First-principles data

Formula, Symmetry, Case, Method, Remark, Result
cubic IrAl, "Pm-3m, No. 221", "unsupported 1.06-nm-thick nanosheet with (110) faces, made, slab of 5 atomic layers, ordered F adlayer (7.9 atoms/nm²) on the top surface, 300 K, transport along [001]", r²SCAN, not checked against measurements, "width-normalised Sharvin conductance GSh/W 9.21 G₀/nm; ballistic electrical conductance divided by cross-section area 0.674 ×10¹⁵ S/m²; ballistic conductance per area normalized to the bulk value 2.09; conductivity relative to bulk at the same constant relaxation time 1.98; G_bal/G_bal,clean along the same crystal direction 0.852"
hexagonal Os, "P6_3/mmc, No. 194", "unsupported 4.1-nm-thick nanosheet with (0001) faces, made, 19 ML, T = 300 K, I ∥ [11-20]", PBEsol on rescaled r²SCAN geometries, not checked against measurements; a lower magnetic state may have been missed, ballistic conductance per unit width at E − EF = -0.2 eV 63.3 G₀/nm; ballistic conductance per unit width at E − EF = -0.1 eV 64.0 G₀/nm; ballistic conductance per unit width at E − EF = +0.1 eV 66.3 G₀/nm; ballistic conductance per unit width at E − EF = +0.2 eV 68.2 G₀/nm
cubic Ag, "Fm-3m, No. 225", "unsupported 4.98-nm-thick nanosheet with (111) faces, made, 21 ML, T = 300 K, I ∥ [1-21]", PBEsol + non-self-consistent spin-orbit coupling on rescaled r²SCAN geometries, not checked against measurements, width-normalised Sharvin conductance GSh/W 53.8 G₀/nm; ballistic electrical conductance divided by cross-section area 0.849 ×10¹⁵ S/m²; ballistic conductance per area normalized to the bulk value 0.959; conductivity relative to bulk at the same constant relaxation time 0.936
NbAs, I41md, "free-standing 1.77 nm thick (001) film, 12 atomic layers, unlike faces with the top one Nb-terminated, with 8.3 O atoms/nm² adsorbed in an ordered layer on the top face, 300 K, current along the more conductive in-plane <100> axis", PBEsol + non-self-consistent spin-orbit coupling on rescaled r²SCAN geometries, not checked against measurements, width-normalised Sharvin conductance GSh/W 5.74 G₀/nm; ballistic electrical conductance divided by cross-section area 0.254 ×10¹⁵ S/m²; ballistic conductance per area normalized to the bulk value 5.47; conductivity relative to bulk at the same constant relaxation time 5.36
hexagonal TaSi2, "P6_222, No. 180", "unsupported 0.44-nm-thick nanosheet with (0001) faces, made, 2 ML, T = 300 K, I ∥ [10-10]", PBEsol + non-self-consistent spin-orbit coupling on rescaled r²SCAN geometries, not checked against measurements, ballistic conductance per unit width at E − EF = -0.2 eV 3.53 G₀/nm; ballistic conductance per unit width at E − EF = -0.1 eV 3.81 G₀/nm; ballistic conductance per unit width at E − EF = +0.1 eV 3.94 G₀/nm; ballistic conductance per unit width at E − EF = +0.2 eV 3.53 G₀/nm
hexagonal MoP, "P-6m2, No. 187", "unsupported 0.8-nm-thick nanosheet with (0001) faces, made, thickness 5 atomic layers, two Mo-terminated surfaces, plus an ordered top-side Cl adlayer, areal density 5.5 at./nm², T = 300 K, I ∥ [11-20]", PBEsol + non-self-consistent spin-orbit coupling on rescaled r²SCAN geometries, not checked against measurements; the adsorbed atoms are so close that they probably repel and overlap, width-normalised Sharvin conductance GSh/W 7.22 G₀/nm; ballistic electrical conductance divided by cross-section area 0.709 ×10¹⁵ S/m²; ballistic conductance per area normalized to the bulk value 1.13; conductivity relative to bulk at the same constant relaxation time 0.475
cubic Au, "Fm-3m, No. 225", "unsupported 4.05-nm-thick nanosheet with (111) faces, made, 17 ML, T = 300 K, I ∥ [10-1]", PBEsol + non-self-consistent spin-orbit coupling on rescaled r²SCAN geometries, not checked against measurements, ballistic conductance per unit width at E − EF = -0.2 eV 45.9 G₀/nm; ballistic conductance per unit width at E − EF = -0.1 eV 46.5 G₀/nm; ballistic conductance per unit width at E − EF = +0.1 eV 47.3 G₀/nm; ballistic conductance per unit width at E − EF = +0.2 eV 47.5 G₀/nm
cubic Ir, "Fm-3m, No. 225", "unsupported 1.36-nm-thick nanosheet with (110) faces, made, 10 ML, T = 300 K, I ∥ [001]", PBEsol on rescaled r²SCAN geometries, not checked against measurements, ballistic conductance per unit width at E − EF = -0.2 eV 19.6 G₀/nm; ballistic conductance per unit width at E − EF = -0.1 eV 20.5 G₀/nm; ballistic conductance per unit width at E − EF = +0.1 eV 21.0 G₀/nm; ballistic conductance per unit width at E − EF = +0.2 eV 22.1 G₀/nm
cubic Ta, "Im-3m, No. 229", "unsupported 1.17-nm-thick nanosheet with (110) faces, made, slab of 5 atomic layers, ordered N adlayer (6.5 atoms/nm²) on the top surface, 300 K, transport along [001]", PBEsol on rescaled r²SCAN geometries, not checked against measurements, ballistic conductance per unit width at E − EF = -0.2 eV 22.5 G₀/nm; ballistic conductance per unit width at E − EF = -0.1 eV 22.2 G₀/nm; ballistic conductance per unit width at E − EF = +0.1 eV 19.6 G₀/nm; ballistic conductance per unit width at E − EF = +0.2 eV 19.1 G₀/nm
cubic Mo, "Im-3m, No. 229", "unsupported 4.01-nm-thick nanosheet with (110) faces, made, 18 ML, T = 300 K, I ∥ [1-1-1]", PBEsol on rescaled r²SCAN geometries, not checked against measurements, width-normalised Sharvin conductance GSh/W 66.5 G₀/nm; ballistic electrical conductance divided by cross-section area 1.29 ×10¹⁵ S/m²; ballistic conductance per area normalized to the bulk value 1.00; conductivity relative to bulk at the same constant relaxation time 0.896
cubic NiSi2, "Fm-3m, No. 225", "unsupported 1.24-nm-thick nanosheet with (111) faces, made, slab of 12 atomic planes cleaved to leave Si 0.78 Å above the underlying Ni plane on each face, conduction along [1-21] at 300 K", RPBE on rescaled r²SCAN geometries, not checked against measurements, width-normalised Sharvin conductance GSh/W 9.01 G₀/nm; ballistic electrical conductance divided by cross-section area 0.552 ×10¹⁵ S/m²; ballistic conductance per area normalized to the bulk value 0.890; conductivity relative to bulk at the same constant relaxation time 0.786
cubic Rh, "Fm-3m, No. 225", "unsupported 1.32-nm-thick nanosheet with (111) faces, made, 6 ML, T = 300 K, I ∥ [1-21]", PBEsol on rescaled r²SCAN geometries, not checked against measurements; functionals differ widely on its moments, ballistic conductance per unit width at E − EF = -0.2 eV 34.2 G₀/nm; ballistic conductance per unit width at E − EF = -0.1 eV 33.6 G₀/nm; ballistic conductance per unit width at E − EF = +0.1 eV 29.9 G₀/nm; ballistic conductance per unit width at E − EF = +0.2 eV 29.8 G₀/nm